Calculations on Zn$_2$NaBO$_3$F$_2$ [#167] (at 5 GPa) with DFT (r2SCAN) yield a calculated density of 4.087 g cm⁻³, a mean nearest-neighbour distance of 1.746 Å and a shortest interatomic distance involving Zn of 1.863 Å.
With DFT (PBEsol), we obtain for In$_2$Zr$_3$Pb$_3$N$_2$ [#115] a calculated density of 8.568 g cm⁻³, a mean nearest-neighbour distance of 2.477 Å, a unit-cell edge length a of 4.242 Å, a c-axis lattice parameter of 12.42 Å and an average distance from the Pb site to its 2 nearest neighbors of 2.722 Å.
Calculations on TaSi$_2$CGe$_2$ [#8] with DFT (r2SCAN) yield a calculated density of 6.365 g cm⁻³, a mean nearest-neighbour distance of 2.090 Å, a unit-cell edge length a of 12.90 Å, a b-axis length of 3.036 Å, a c-axis lattice parameter of 5.876 Å and a cell angle beta (conventional cell) of 116.6 °.
Calculations on ordered Hf$_{0.25}$Zr$_{0.75}$C [#221] (+1.2% biaxial strain in the (110) plane) with DFT (PBEsol) yield a calculated density of 8.099 g cm⁻³, a mean nearest-neighbour distance of 2.333 Å, a shortest C–neighbor distance in the first coordination shell of 2.333 Å, a longest C–neighbour distance in the first coordination sphere of 2.355 Å and a strain along the (110) plane normal of -0.629 %.
Calculations on TiSc$_3$N$_4$ [#221] (+0.75% biaxial strain in the (110) plane) with DFT (PBE) yield a calculated density of 4.469 g cm⁻³, a mean nearest-neighbour distance of 2.226 Å, a shortest Sc–neighbor distance in the first coordination shell of 2.226 Å, a longest Sc–neighbour distance in the first coordination sphere of 2.238 Å and a strain along the (110) plane normal of -0.346 %.
Calculations on ZrHfGe$_2$O$_8$ [#115] with DFT (PBE) yield a calculated density of 6.870 g cm⁻³, a mean nearest-neighbour distance of 1.958 Å, a unit-cell edge length a of 3.461 Å, a c-axis lattice parameter of 10.96 Å and an average distance from the Ge site to its 4 nearest neighbors of 1.931 Å.
When unstrained AlF3 (R-3c) is measured, the density is 3.197 g/cm³ (293 K). With DFT (PBEsol), we obtain for ReO3-type aluminium fluoride (-2% biaxial strain in the (001) plane) a calculated density of 3.029 g cm⁻³, a mean nearest-neighbour distance of 1.788 Å, a shortest F–neighbor distance in the first coordination shell of 1.777 Å, a longest F–neighbour distance in the first coordination sphere of 1.823 Å and a strain along the (001) plane normal of 0.512 %.
When InNi2 (P63/mmc) is measured, a = 4.18, c = 5.13 Å (B82). With DFT (PBE), we obtain for hexagonal InNi$_2$ a calculated density of 9.077 g cm⁻³, a mean nearest-neighbour distance of 2.539 Å, a unit-cell edge length a of 4.320 Å, a c-axis lattice parameter of 5.257 Å and an average Ni-site bond length (first coordination sphere) of 2.750 Å.